Calculated properties

r2SCAN+D3(BJ)-ATM run on wolframite-type indium orthoniobate, zinc on the niobium site, 1 in 4 finished: total spin moment ms of the cell = 3 μ_B, largest single-site spin moment (m_max) = 0.823 μ_B
PBEsol run on MgZr, (001)-cut slab, about 10 Å thick ({100} on the underlying cubic axes), with Ag for the outermost Mg finished: work function Φ = 3.8 eV
LDA run on La6As2SbBi3 in P-1, #2, phosphorus on the bismuth site (site 2 of 2), 1 in 9 (remark: doubtful: it includes the strain energy of another functional's geometry) finished: substitution energy = -0.5 eV
HISS run on RbCdInCl6 in P312, #149 finished: calculated bandgap = 5.7 eV